Simulation summary

1. amorphous In-Ga-Zn-O (In:Ga:Zn = 3:1:1), Ga atom (neighbours O at 1.82, 1.83 and 1.84 Å; H at 1.59 Å; nearest metal In at 2.84 Å; 1.59 Å from the defect) at an O vacancy holding one H (charge +1; as H on metal; the missing O was bonded to 2 In, 1 Ga and 1 Zn; nearest metals Ga at 1.8 Å, Zn at 2.3 Å, In at 2.6 Å, In at 2.9 Å and In at 3.1 Å): DFT (r2SCAN) (remark: not checked against measurements; a learned potential made the glass; without the cell's charged background, about 0.2 eV higher per unit of positive charge; with the core hole its sign may differ) initial-state Ga 1s binding-energy shift (relative to its element's mean in the defect-free film) 0.02 eV, initial-state Ga 1s binding-energy shift (relative to the same atom without the defect) 0.28 eV
2. Si3≡Si• dangling bond near the Al$_{2}$O$_{3}$/Si(001) interface, 0.5 Å into the Si from interface 2, the lower (001) face of Si against Al2O3, total charge 0, reaction: among the atoms of Si-Cl + H2O, a step that breaks Si-Cl, Al-O and O-H and forms Si-O, Al-Cl and O-H: r²SCAN+rVV10 (remark: one path at one site in one model; a more direct path may be much lower; the products have a lower arrangement; not checked against measurements) reverse barrier 1.03 eV
3. non-crystalline GeS$_{2}$, one H2O molecule, at the bottleneck of one simulation cell, centered 2.97 Å from the nearest atom of the unperturbed glass, shortest guest–host contact H···S 2.76 Å: PBE0-D3(BJ) on r²SCAN+rVV10 geometries (remark: not checked against measurements; a learned potential made the glass; what the saddle joins is unconfirmed; the top is approximate, as no saddle converged) barrier to permeation (highest point of the easiest path through the glass, relative to the free gas) -0.14 eV, barrier to diffusion (highest point of the easiest path through the glass, relative to the lowest site) 0.48 eV
4. gaseous InHCl, name: chlorohydridoindium: binary-encounter-Bethe (BEB) theory on G0W0 levels//ωB97X-D3(BJ) (remark: not checked against measurements) total electron-impact ionization cross section at 10 eV 0.189 Å², total electron-impact ionization cross section at 12 eV 0.649 Å², total electron-impact ionization cross section at 15 eV 2.04 Å², total electron-impact ionization cross section at 20 eV 4.07 Å², total electron-impact ionization cross section at 30 eV 6.47 Å², total electron-impact ionization cross section at 50 eV 8.32 Å²